Relaxed structures from a DFT study of interstitial B at the 90° Shockley partial in C (Fd-3m)

They can include metastable forms and reference structures, such as a clean host or a free molecule. Learned potentials proposed many of the starting structures, and made any amorphous part.

The defect in the dipole's cell (BC576, charge +1), relaxed in r2SCAN:
577
Lattice="12.3639 -12.4029 0.0097 13.8274 12.4029 -0.0127 0 0 10.0687" pbc="T T T"
C 12.927 -10.567 0.017
C 14.338 -10.037 0.017
C 9.924 -8.507 0.01
C 14.278 -8.495 0.012
C 11.371 -7.985 0.011
C 15.701 -7.966 0.008
C 6.929 -6.451 0.009
C 11.344 -6.434 0.009
C 15.684 -6.443 0.006
C 12.799 -5.924 0.009
C 12.816 -4.38 0.009
C 18.578 -3.95 0.001
C 14.279 -3.879 0.007
C 5.403 -3.846 0.004
C 9.899 -3.837 0.006
C 18.584 -2.442 0
C 9.96 -2.285 0.01
C 14.347 -2.336 0.008
C 15.818 -1.852 0.004
C 2.36 -1.814 0.016
C 11.476 -1.788 0.01
C 16.019 -0.314 0.004
C 2.197 -0.247 0.034
C 11.63 -0.243 0.021
C 17.657 0.157 0.005
C 0.709 0.267 0.018
C 4.982 0.316 0.047
C 13.118 0.259 0.011
C 17.762 1.712 0.014
C 13.26 1.805 0.011
C 22.392 1.801 -0.001
C 4.835 1.891 0.006
C 9 1.931 0.017
C 19.333 2.24 0.021
C 14.755 2.308 0.01
C 23.824 2.346 -0.002
C 10.433 2.379 0.007
C 19.293 3.822 0.005
C 10.489 3.904 0.002
C 14.825 3.855 0.007
C 11.936 4.398 0.003
C 16.313 4.357 0.008
C 20.778 4.372 0.002
C 11.956 5.931 0
C 16.325 5.918 0.004
C 9.08 6.435 -0.004
C 13.402 6.443 0
C 17.794 6.442 0.004
C 9.073 7.943 -0.005
C 13.382 7.985 -0.003
C 17.77 8.009 -0.001
C 10.494 8.476 -0.009
C 14.821 8.507 -0.002
C 14.756 10.054 -0.002
C 8.777 0.449 0.174
C 7.275 0.459 0.843
C 6.948 1.944 1.138
C 7.664 -3.81 1.234
C 7.674 -2.23 1.204
C 21.977 -0.35 1.219
B 20.43 0.234 1.201
C 8.329 2.476 1.247
C 5.482 4.455 1.228
C 10.758 -10.576 1.272
C 12.181 -10.046 1.274
C 12.113 -8.501 1.271
C 16.426 -8.473 1.26
C 9.173 -7.991 1.27
C 13.546 -7.983 1.27
C 9.145 -6.43 1.266
C 13.523 -6.444 1.268
C 17.839 -6.445 1.25
C 19.283 -5.96 1.256
C 6.185 -5.934 1.269
C 10.611 -5.914 1.269
C 14.964 -5.935 1.266
C 19.283 -4.462 1.261
C 10.621 -4.358 1.268
C 14.978 -4.408 1.266
C 6.172 -4.344 1.26
C 20.716 -3.964 1.26
C 12.102 -3.858 1.269
C 16.42 -3.923 1.264
C 20.702 -2.461 1.255
C 16.462 -2.405 1.265
C 3.13 -2.321 1.275
C 12.169 -2.313 1.271
C 17.883 -1.974 1.279
C 22.092 -1.889 1.254
C 4.59 -1.761 1.283
C 13.657 -1.811 1.268
C 9.263 -1.737 1.251
C 13.797 -0.268 1.262
C 4.438 -0.199 1.344
C 9.517 -0.188 1.313
C 15.3 0.232 1.255
C 2.893 0.292 1.305
C 10.974 0.284 1.285
C 24.745 0.257 1.257
C 11.104 1.834 1.27
C 15.461 1.775 1.26
C 20.13 1.784 1.273
C 2.715 1.854 1.269
C 12.57 2.33 1.267
C 17.004 2.259 1.262
C 21.604 2.326 1.264
C 4.103 2.401 1.259
C 17.048 3.825 1.262
C 12.64 3.873 1.262
C 21.544 3.873 1.261
C 8.348 3.961 1.254
C 18.545 4.331 1.268
C 9.786 4.429 1.258
C 14.108 4.378 1.262
C 9.799 5.942 1.257
C 14.128 5.925 1.259
C 18.542 5.922 1.263
C 11.235 6.447 1.256
C 15.59 6.439 1.259
C 11.219 7.976 1.253
C 15.567 7.994 1.258
C 12.645 8.499 1.253
C 17.022 8.527 1.258
C 12.585 10.042 1.25
C 14 10.571 1.254
C 13.857 12.142 1.257
C 18.104 -0.495 1.4
C 19.505 -0.508 2.098
C 7.372 -0.157 2.317
C 6.208 2.469 2.434
C 12.931 -10.566 2.534
C 14.34 -10.035 2.535
C 9.923 -8.509 2.531
C 14.279 -8.495 2.529
C 11.37 -7.986 2.53
C 15.701 -7.972 2.525
C 6.925 -6.455 2.529
C 11.344 -6.435 2.528
C 15.683 -6.449 2.523
C 8.398 -5.914 2.522
C 12.799 -5.925 2.528
C 17.119 -5.95 2.517
C 12.816 -4.382 2.528
C 17.124 -4.444 2.523
C 8.398 -4.334 2.513
C 18.563 -3.987 2.529
C 14.277 -3.88 2.527
C 5.434 -3.817 2.523
C 9.892 -3.832 2.527
C 18.561 -2.512 2.526
C 22.812 -2.388 2.514
C 9.943 -2.275 2.532
C 14.34 -2.339 2.529
C 5.391 -2.219 2.515
C 19.944 -1.987 2.466
C 15.798 -1.851 2.526
C 2.352 -1.816 2.529
C 11.468 -1.785 2.534
C 7.021 -1.696 2.451
C 15.916 -0.299 2.528
C 24.07 -0.277 2.514
C 2.192 -0.246 2.54
C 11.621 -0.242 2.548
C 17.358 0.156 2.534
C 22.567 0.234 2.498
C 0.715 0.267 2.525
C 13.116 0.261 2.535
C 17.673 1.709 2.525
C 13.26 1.805 2.525
C 22.378 1.8 2.516
C 4.811 1.941 2.525
C 8.969 1.88 2.515
C 19.318 2.202 2.539
C 14.754 2.309 2.52
C 23.822 2.343 2.52
C 10.418 2.356 2.523
C 19.285 3.805 2.539
C 10.48 3.895 2.517
C 14.825 3.856 2.519
C 6.204 3.965 2.47
C 11.932 4.392 2.518
C 16.314 4.358 2.518
C 20.775 4.363 2.523
C 7.634 4.455 2.504
C 11.953 5.928 2.515
C 16.327 5.922 2.516
C 7.638 5.955 2.512
C 9.077 6.448 2.515
C 13.4 6.44 2.515
C 17.801 6.447 2.517
C 9.07 7.962 2.515
C 13.381 7.984 2.512
C 17.78 8.026 2.514
C 10.492 8.483 2.511
C 14.819 8.505 2.514
C 14.752 10.052 2.512
C 11.847 10.558 2.507
C 8.824 0.319 2.554
C 5.031 0.445 2.698
C 19.376 -0.172 3.419
C 6.522 0.453 3.376
C 6.852 1.933 3.67
C 5.486 4.452 3.75
C 10.757 -10.58 3.791
C 12.182 -10.048 3.793
C 12.112 -8.502 3.79
C 16.425 -8.467 3.788
C 9.168 -8.001 3.79
C 13.547 -7.982 3.789
C 9.14 -6.436 3.784
C 13.524 -6.442 3.787
C 17.843 -6.443 3.772
C 19.286 -5.953 3.781
C 6.182 -5.936 3.785
C 10.608 -5.918 3.786
C 14.967 -5.932 3.784
C 19.286 -4.45 3.787
C 10.62 -4.362 3.785
C 14.982 -4.401 3.785
C 6.17 -4.348 3.78
C 12.101 -3.86 3.786
C 16.429 -3.912 3.784
C 20.709 -3.932 3.782
C 7.659 -3.811 3.771
C 16.476 -2.384 3.789
C 20.693 -2.399 3.787
C 3.12 -2.33 3.781
C 12.169 -2.315 3.788
C 7.666 -2.227 3.753
C 17.917 -1.944 3.791
C 22.081 -1.877 3.762
C 4.558 -1.762 3.779
C 13.653 -1.811 3.787
C 9.224 -1.738 3.811
C 18.007 -0.391 3.79
C 13.786 -0.263 3.792
C 21.942 -0.315 3.755
C 4.289 -0.192 3.841
C 15.259 0.237 3.788
C 2.844 0.286 3.808
C 10.924 0.291 3.82
C 24.756 0.253 3.77
C 11.095 1.834 3.788
C 15.439 1.784 3.782
C 2.711 1.858 3.787
C 12.567 2.329 3.782
C 16.969 2.279 3.778
C 21.609 2.302 3.796
C 4.103 2.417 3.786
C 8.294 2.395 3.757
C 17.034 3.835 3.778
C 8.332 3.924 3.762
C 12.639 3.873 3.778
C 21.532 3.86 3.784
C 18.532 4.341 3.784
C 9.777 4.412 3.772
C 14.107 4.378 3.777
C 9.793 5.934 3.771
C 14.128 5.924 3.774
C 18.536 5.925 3.777
C 11.234 6.439 3.77
C 15.588 6.437 3.775
C 11.22 7.967 3.766
C 15.565 7.991 3.772
C 12.647 8.495 3.768
C 17.017 8.522 3.772
C 12.589 10.038 3.766
C 14.005 10.569 3.77
C 13.87 12.14 3.77
C 9.37 -0.192 3.859
C 20.127 1.76 3.869
C 20.507 0.189 4.148
C 6.43 -0.177 4.831
C 9.917 -8.518 5.049
C 14.28 -8.493 5.047
C 11.367 -7.989 5.048
C 15.703 -7.963 5.043
C 6.921 -6.458 5.046
C 11.341 -6.437 5.046
C 15.688 -6.438 5.041
C 8.396 -5.922 5.039
C 12.798 -5.925 5.045
C 17.128 -5.934 5.034
C 12.815 -4.381 5.045
C 17.142 -4.415 5.04
C 8.401 -4.345 5.029
C 14.278 -3.877 5.044
C 18.59 -3.932 5.048
C 5.402 -3.847 5.038
C 9.896 -3.84 5.042
C 22.819 -2.416 5.024
C 5.343 -2.291 5.028
C 9.958 -2.286 5.045
C 14.342 -2.334 5.046
C 11.473 -1.789 5.045
C 15.805 -1.839 5.045
C 6.797 -1.723 4.963
C 15.937 -0.288 5.042
C 24.091 -0.285 5.02
C 17.431 0.197 5.04
C 22.641 0.191 5
C 13.106 0.261 5.047
C 17.664 1.744 5.032
C 13.254 1.807 5.044
C 22.379 1.768 5.047
C 4.836 1.891 5.041
C 14.745 2.314 5.042
C 23.819 2.335 5.043
C 6.21 2.449 4.966
C 10.434 2.379 5.04
C 19.264 3.821 5.049
C 10.489 3.905 5.035
C 14.82 3.858 5.039
C 6.2 3.954 4.998
C 7.634 4.443 5.018
C 11.936 4.398 5.035
C 16.306 4.361 5.039
C 20.759 4.356 5.041
C 7.639 5.945 5.023
C 11.956 5.93 5.032
C 16.322 5.92 5.035
C 9.077 6.443 5.027
C 13.402 6.441 5.032
C 17.791 6.442 5.036
C 9.07 7.958 5.031
C 13.383 7.983 5.03
C 17.769 8.009 5.031
C 10.497 8.469 5.019
C 14.822 8.505 5.031
C 14.757 10.052 5.032
C 11.852 10.546 5.019
C 12.931 -10.567 5.053
C 14.341 -10.037 5.053
C 18.626 -2.401 5.064
C 20.071 -1.923 5.127
C 2.361 -1.815 5.05
C 2.2 -0.247 5.07
C 11.625 -0.242 5.056
C 0.715 0.266 5.055
C 4.982 0.317 5.081
C 9.001 1.931 5.051
C 19.245 2.24 5.071
C 8.778 0.448 5.209
C 20.434 -0.44 5.515
C 7.276 0.458 5.877
C 7.674 -2.23 6.239
C 21.907 -0.447 6.157
C 6.949 1.944 6.172
C 10.757 -10.583 6.306
C 12.182 -10.049 6.309
C 12.112 -8.503 6.306
C 16.427 -8.473 6.295
C 9.153 -8.021 6.305
C 13.547 -7.982 6.305
C 9.131 -6.445 6.3
C 13.525 -6.441 6.302
C 17.841 -6.445 6.285
C 19.284 -5.963 6.291
C 6.181 -5.934 6.304
C 10.604 -5.923 6.303
C 14.969 -5.929 6.3
C 19.289 -4.466 6.298
C 10.617 -4.363 6.303
C 14.986 -4.396 6.3
C 6.17 -4.344 6.294
C 20.72 -3.976 6.321
C 12.099 -3.86 6.304
C 16.435 -3.901 6.297
C 7.662 -3.81 6.269
C 20.721 -2.487 6.347
C 16.489 -2.365 6.299
C 3.13 -2.322 6.309
C 12.166 -2.313 6.307
C 17.935 -1.889 6.302
C 22.119 -1.949 6.29
C 4.59 -1.761 6.318
C 13.652 -1.809 6.305
C 9.263 -1.738 6.286
C 13.783 -0.263 6.307
C 18.056 -0.327 6.281
C 9.517 -0.188 6.349
C 15.265 0.24 6.302
C 24.744 0.248 6.287
C 2.895 0.292 6.34
C 10.973 0.285 6.322
C 11.105 1.834 6.305
C 15.44 1.786 6.303
C 2.716 1.854 6.304
C 21.545 2.224 6.304
C 12.57 2.331 6.304
C 16.969 2.284 6.306
C 4.104 2.401 6.294
C 8.33 2.475 6.281
C 17.031 3.839 6.302
C 21.498 3.824 6.296
C 12.64 3.873 6.298
C 8.349 3.959 6.287
C 18.529 4.346 6.307
C 9.787 4.428 6.289
C 14.107 4.379 6.298
C 5.483 4.455 6.262
C 9.8 5.94 6.289
C 14.128 5.925 6.294
C 18.534 5.928 6.297
C 11.237 6.443 6.289
C 15.589 6.439 6.295
C 11.223 7.969 6.286
C 15.567 7.993 6.292
C 12.648 8.494 6.287
C 17.021 8.527 6.292
C 12.589 10.034 6.283
C 14.002 10.567 6.288
C 13.858 12.138 6.292
C 4.438 -0.2 6.379
C 19.892 1.705 6.362
C 19.513 0.16 6.477
C 7.372 -0.157 7.351
C 17.121 -5.946 7.548
C 8.396 -4.335 7.546
C 18.568 -3.976 7.547
C 5.391 -2.219 7.55
C 7.021 -1.696 7.486
C 24.047 -0.291 7.525
C 17.396 0.185 7.535
C 22.515 0.201 7.49
C 22.353 1.768 7.536
C 23.809 2.327 7.544
C 6.208 2.468 7.468
C 6.204 3.963 7.503
C 7.634 4.451 7.538
C 7.639 5.948 7.545
C 13.381 7.982 7.548
C 17.779 8.027 7.549
C 10.5 8.467 7.55
C 14.819 8.504 7.549
C 14.752 10.05 7.547
C 11.852 10.548 7.54
C 12.93 -10.567 7.567
C 14.341 -10.036 7.569
C 9.913 -8.521 7.56
C 14.279 -8.495 7.562
C 11.365 -7.992 7.561
C 15.702 -7.972 7.558
C 6.922 -6.458 7.56
C 11.341 -6.439 7.561
C 15.685 -6.447 7.556
C 8.395 -5.918 7.555
C 12.798 -5.926 7.56
C 12.816 -4.381 7.56
C 17.13 -4.438 7.551
C 14.279 -3.877 7.559
C 5.433 -3.816 7.558
C 9.891 -3.833 7.561
C 18.583 -2.494 7.551
C 22.827 -2.408 7.553
C 9.942 -2.275 7.567
C 14.345 -2.334 7.559
C 19.97 -1.966 7.614
C 2.352 -1.817 7.563
C 11.468 -1.785 7.571
C 15.806 -1.84 7.556
C 15.938 -0.289 7.556
C 2.191 -0.247 7.574
C 11.621 -0.241 7.589
C 0.713 0.265 7.559
C 8.824 0.319 7.589
C 13.118 0.261 7.579
C 17.662 1.738 7.582
C 13.261 1.806 7.567
C 4.811 1.94 7.559
C 8.969 1.88 7.55
C 19.253 2.249 7.604
C 14.755 2.311 7.566
C 10.419 2.356 7.559
C 19.266 3.824 7.579
C 10.481 3.894 7.552
C 14.824 3.858 7.561
C 11.933 4.391 7.554
C 16.311 4.361 7.562
C 20.761 4.357 7.556
C 11.954 5.927 7.551
C 16.325 5.924 7.556
C 9.083 6.433 7.551
C 13.401 6.439 7.552
C 17.799 6.451 7.555
C 9.079 7.934 7.555
C 5.031 0.444 7.732
C 19.646 -0.478 7.844
C 6.522 0.453 8.411
C 18.155 -0.472 8.647
C 6.851 1.932 8.704
C 10.751 -10.581 8.816
C 12.179 -10.05 8.822
C 12.111 -8.503 8.821
C 16.424 -8.468 8.821
C 9.168 -7.999 8.818
C 13.546 -7.984 8.82
C 9.141 -6.435 8.815
C 13.523 -6.443 8.819
C 17.841 -6.447 8.803
C 19.283 -5.959 8.811
C 6.183 -5.933 8.819
C 10.609 -5.917 8.818
C 14.966 -5.934 8.816
C 19.285 -4.461 8.812
C 10.621 -4.361 8.818
C 14.982 -4.404 8.815
C 6.171 -4.347 8.813
C 20.72 -3.972 8.818
C 12.103 -3.859 8.819
C 16.427 -3.915 8.81
C 7.659 -3.81 8.804
C 20.703 -2.474 8.816
C 16.476 -2.391 8.809
C 3.12 -2.33 8.816
C 12.172 -2.314 8.822
C 7.667 -2.227 8.787
C 17.909 -1.951 8.787
C 22.086 -1.894 8.8
C 4.558 -1.762 8.814
C 13.66 -1.811 8.821
C 9.224 -1.738 8.845
C 13.807 -0.266 8.832
C 21.96 -0.327 8.783
C 15.309 0.235 8.83
C 20.469 0.183 8.828
C 2.843 0.286 8.842
C 24.736 0.253 8.795
C 20.137 1.743 8.838
C 11.095 1.834 8.824
C 15.46 1.779 8.832
C 2.71 1.857 8.821
C 12.568 2.329 8.821
C 16.99 2.268 8.836
C 21.6 2.306 8.811
C 4.102 2.416 8.82
C 8.294 2.394 8.792
C 17.042 3.833 8.826
C 8.332 3.922 8.797
C 12.64 3.873 8.815
C 21.536 3.862 8.809
C 5.485 4.449 8.782
C 9.778 4.408 8.808
C 14.108 4.378 8.816
C 18.536 4.353 8.825
C 9.796 5.926 8.808
C 14.128 5.924 8.812
C 18.536 5.93 8.815
C 11.235 6.437 8.809
C 15.588 6.438 8.812
C 11.222 7.966 8.806
C 15.565 7.991 8.808
C 12.647 8.495 8.806
C 17.017 8.523 8.808
C 12.59 10.04 8.803
C 14.004 10.57 8.805
C 13.86 12.139 8.8
C 4.288 -0.193 8.875
C 9.37 -0.192 8.894
C 10.924 0.291 8.856
C 6.43 -0.177 9.865
C 6.797 -1.723 9.997
C 20.165 -0.479 10.031
C 22.622 0.224 10.046
C 6.209 2.449 10.001
C 6.199 3.953 10.032
C 8.402 -5.915 10.071
C 17.124 -5.941 10.065
C 17.131 -4.429 10.069
C 8.404 -4.342 10.062
C 22.813 -2.395 10.064
C 5.343 -2.291 10.063
C 20.026 -1.946 10.057
C 24.083 -0.274 10.057
C 7.633 4.442 10.053
C 7.638 5.944 10.057
C 11.848 10.556 10.057
